First-principles data

PBEsol on HSE06 geometries run on elemental silicon, substitutional Pd, charge +1, spin 1/2, about C3v symmetry, nucleus: Si with 4 Si at 2.34 to 2.37 Å, 6.1 Å from the atom with the most spin, mean of 3 alike finished: Voronoi spin population of the atom = 0.031 electrons